Simulation summary

- InGaO$_3$ (R3c, no. 161), uniaxial [0001] strain of +4.5%: DFT (PBEsol) (remark: doubtful) hole mass (harmonic mean over directions) 1.388 m_e